Simulation summary

InV2O5 (space group Cmcm) / r2SCAN+U / magnetization M: 0.38 μB/atom
LaFeSn (space group P4/nmm) / r2SCAN meta-GGA / magnetization M: 0.00 μB/atom
Na₂CrTi₂Se₆ (space group P1̄) / r2SCAN meta-GGA / magnetization M: 0.36 μB/atom
Tl₂PuTeSe₄ (space group P2/m) / r2SCAN+rVV10 / magnetization M: 0.53 μB/atom
EuNb8O14 (space group Pbam) / r2SCAN meta-GGA / magnetization M: 0.30 μB/atom
FeCo₂ (space group C2/m) / r2SCAN meta-GGA / magnetization M: 2.20 μB/atom
SrRuIrO₆ (space group P312) / r2SCAN meta-GGA / magnetization M: 0.00 μB/atom
CuU₂Si₂O₁₀(OH)₂·6H₂O (space group P1̄) / r2SCAN+U / magnetization M: 0.03 μB/atom
MoFe₃Ni₁₂ (space group P4/mmm) / r2SCAN meta-GGA / magnetization M: 1.03 μB/atom
TlFeBr₃ (space group Pnma) / r2SCAN+U+rVV10 / magnetization M: 0.00 μB/atom
K₂PbPuBr₈ (space group P2/m) / r2SCAN+rVV10 / magnetization M: 0.00 μB/atom
MnCo (space group Cm) / r2SCAN meta-GGA / magnetization M: 0.00 μB/atom
Cr4Ru (space group I4/m) / r2SCAN meta-GGA / magnetization M: 0.00 μB/atom
Y₂Ni₄RuGe₃ (space group P4̄m2) / r2SCAN meta-GGA / magnetization M: 0.17 μB/atom
Sc₅GaSb₃ (space group Pnma) / r2SCAN meta-GGA / magnetization M: 0.09 μB/atom
Co₂Te₅ (space group C2/c) / r2SCAN meta-GGA / magnetization M: 0.14 μB/atom
AgCuCl4 (space group C2/c) / r2SCAN+U+rVV10 / magnetization M: 0.00 μB/atom
CaY₅ (space group P4/mmm) / r2SCAN meta-GGA / magnetization M: 0.00 μB/atom
Na2V(CO3)(SO4) (space group P21/m) / r2SCAN+U / magnetization M: 0.00 μB/atom
Sc₃PaS₆ (space group P2₁/m) / r2SCAN meta-GGA / magnetization M: 0.14 μB/atom
FeZrBr₆ (space group C2/c) / r2SCAN+U+rVV10 / magnetization M: 0.00 μB/atom
AmSi₂O₂N₂ (space group P1) / r2SCAN meta-GGA / magnetization M: 1.00 μB/atom
Mn6FeSnN2 (space group P4/mmm) / r2SCAN meta-GGA / magnetization M: 1.73 μB/atom
CsLiUI₆ (space group P3̄1c) / r2SCAN+U / magnetization M: 0.00 μB/atom